{"formula": "CsGaHSb", "sg": "No. 156", "xc": "SevenNet-l3i5+D3(BJ) (machine-learned potential)", "average volume per atom [A^3/atom]": 27.6}
{"formula": "Cu3KO2", "sg": "No. 3", "xc": "MACE-MPA-0 (machine-learned potential)", "min. optical phonon freq. at Γ (imag. as negative) [cm⁻¹]": 48.32}
{"formula": "Ba3O2Se", "sg": "No. 164", "xc": "DFT (PBEsol)", "enthalpy of formation [eV atom⁻¹]": -2.35}
{"formula": "Ir3V", "sg": "No. 59", "xc": "r2SCAN meta-GGA", "theoretical density [g/cm^3]": 18.88, "average distance from each atom to its closest neighbor [angstrom]": 2.662, "lattice constant a [angstrom]": 4.317, "unit-cell parameter b [angstrom]": 5.431, "cell length c [angstrom]": 4.710, "minimum Ir–neighbor distance d_min [angstrom]": 2.661}
{"formula": "Co3LaPd2", "sg": "No. 65", "case": "uniaxial [010] strain of -1%", "xc": "DFT (PBEsol)", "min. optical phonon freq. at Γ (imag. as negative) [cm⁻¹]": 75.89}
{"formula": "LaO6Ra2Sb", "sg": "No. 148", "xc": "r2SCAN meta-GGA", "remark": "doubtful", "hole conductivity effective mass (directional harmonic mean) [m_0]": 1.883, "G_VRH [GPa]": 63.16, "Hill-averaged Young's modulus [GPa]": 162.8, "elastic constant C11 [GPa]": 208.4, "elastic constant C12 [GPa]": 82.81}
{"formula": "Cl6MgSn", "sg": "No. 148", "xc": "DFT (PBEsol)", "electron effective mass m* [m_0]": 0.64}
{"formula": "Hg6S3SeTe2", "sg": "No. 12", "case": "lattice parameters set to Pb6S3SeTe2 values", "xc": "DFT (PBEsol)", "remark": "doubtful: a control may not isolate what it is meant to, or may not be quite as described", "density of states within about 0.4 eV of the Fermi energy [states/eV per atom]": 0.364}
{"formula": "ordered PbZr0.5Ti0.5O3", "sg": "No. 8", "case": "-1.5% (010) biaxial strain", "xc": "HISS", "theoretical lowest direct bandgap [eV]": 4.203, "E_strain [meV atom⁻¹]": 4.978, "average in-plane stress (tensile positive) [GPa]": -4.016}
{"formula": "Rb4HClBr2", "sg": "P2/m", "xc": "DFT (PBEsol)", "average volume per atom [A^3/atom]": 35.8}
{"formula": "AgAuClI", "sg": "No. 8", "xc": "GW (G₀W₀@HSE06)", "theoretical lowest direct bandgap [eV]": 4.021}
{"formula": "TiSn3Se8", "sg": "P2/m", "xc": "rVV10", "density of states within about 0.4 eV of the Fermi energy [states/eV per atom]": 0.360}
{"formula": "sodium hydrogen selenide", "sg": "No. 38", "xc": "PBE0", "theoretical lowest direct bandgap [eV]": 3.696}
{"formula": "ordered Ti0.2Hf0.8", "sg": "No. 166", "xc": "PBEsol+DMFT", "maximum long-time d-shell magnetic moment in the paramagnetic phase [Bohr magnetons]": 0.700, "largest instantaneous d-shell moment m_inst [Bohr magnetons]": 1.752, "effective mass enhancement": 1.233}
{"formula": "C2N2Nb3Ti", "sg": "No. 123", "xc": "PET-OMat-S (machine-learned potential)", "average volume per atom [A^3/atom]": 10.9}
{"formula": "Ta3NbSe8", "sg": "R-3m", "xc": "HSE06+D3(BJ)", "density of states within about 0.4 eV of the Fermi energy [states/eV per atom]": 0.396}
{"formula": "SY2", "sg": "No. 186", "case": "lattice parameters set to Sc2S values", "xc": "r²SCAN+SOC", "theoretical band gap [eV]": 0.00}
{"formula": "C2N3Nb6O", "sg": "No. 8", "case": "-1.2% (001) biaxial strain", "xc": "r2SCAN meta-GGA", "theoretical band gap [eV]": 0.00}
{"formula": "AlLi2Se4Tl", "sg": "No. 82", "case": "-3% (001) biaxial strain", "xc": "r2SCAN meta-GGA", "min. optical phonon freq. at Γ (imag. as negative) [cm⁻¹]": 57.06, "average high-frequency dielectric constant": 6.018, "direction-averaged n(0)": 2.453}
{"formula": "ScAlCO", "sg": "P63mc", "case": "-0.8% uniaxial strain along [1-100]", "xc": "HSE06+BSE", "binding energy Eb of the lowest-energy direct exciton [eV]": 0.341, "BSE refractive index at 589 nm": 3.021}
{"formula": "AlBaO8P2", "sg": "No. 164", "xc": "HSE06 hybrid DFT", "remark": "without LO-TO splitting", "highest-frequency Γ mode without LO–TO splitting [cm⁻¹]": 1093}
{"formula": "Cl6K2PbSn", "sg": "No. 146", "xc": "MACE-MPA-0 (machine-learned potential)", "min. optical phonon freq. at Γ (imag. as negative) [cm⁻¹]": 43.46}
{"formula": "ordered Ba2ZnSb1.5P0.5", "sg": "No. 8", "xc": "r2SCAN meta-GGA", "enthalpy of formation [eV atom⁻¹]": -1.07}
{"formula": "Cl6Fr2GaTl", "sg": "No. 225", "xc": "r²SCAN+SOC", "enthalpy of formation [eV atom⁻¹]": -1.69}
{"formula": "Cu2MnS3SiTe", "sg": "No. 8", "xc": "r2SCAN meta-GGA", "remark": "not the ground state", "magnetic moment [μB/atom]": 0.62}
{"formula": "yttrium pyrogermanate", "sg": "No. 12", "case": "+1% (001) biaxial strain", "xc": "DFT (PBEsol)", "remark": "without LO-TO splitting", "highest-frequency Γ mode without LO–TO splitting [cm⁻¹]": 922}
{"formula": "ordered MgHfAs0.5P1.5", "sg": "No. 6", "xc": "r2SCAN meta-GGA", "average volume per atom [A^3/atom]": 19.2}
{"formula": "Al6CuPt2", "sg": "No. 164", "xc": "r2SCAN meta-GGA", "lattice constant a [angstrom]": 4.111, "cell length c [angstrom]": 10.28, "theoretical density [g/cm^3]": 6.797, "average distance from each atom to its closest neighbor [angstrom]": 2.521}
{"formula": "L12 Pd3Pt", "sg": "No. 221", "case": "-3% (001) biaxial strain, out-of-plane dimension fixed", "xc": "DFT-LDA", "remark": "doubtful", "Fermi velocity averaged over the Fermi surface [10⁵ m/s]": 2.733}
{"formula": "Al3AsGaN3", "sg": "No. 6", "case": "uniaxial [100] strain of -0.8%", "xc": "DFT (PBEsol)", "average volume per atom [A^3/atom]": 13.1}
{"formula": "MoNb2TaTi2", "sg": "No. 65", "xc": "r2SCAN meta-GGA", "min. optical phonon freq. at Γ (imag. as negative) [cm⁻¹]": -37.67}
{"formula": "Hf2IrMn3", "sg": "No. 166", "case": "-3% (11-20) biaxial strain", "xc": "r2SCAN meta-GGA", "remark": "not the ground state", "min. optical phonon freq. at Γ (imag. as negative) [cm⁻¹]": 112.9}